Formula, Symmetry, System, Theory, ΔHf [eV/atom]
GaAl3O6, P-1, -, HSE06, -2.84
MnRu3Ge6, P-4c2, no spin, r²SCAN, -0.16
tantalum tungsten germanide (TaW2Ge), "P4/nmm, #129", -, r²SCAN, -0.06
TbTiVN4, P4/nmm, -, r²SCAN, -1.33
copper mercury oxide (CuHgO2), "C2/m, #12", -, HSE06, -0.47
CoO2H, "Pbcn, #60", no spin, r2SCAN+rVV10, -1.28
gallium ruthenium oxide (Ga2RuO6), "P-31m, #162", -, r²SCAN, -1.45
intermetallic MnCoAl, "Cmcm, #63", -, r²SCAN, -0.35